Simulation summary

According to rSCAN, MgHgGePbP4 (space group I-4) has an energy of mixing from Hg2GePbP4 and Mg2GePbP4 in the I-4 structure of 1.056 meV/atom.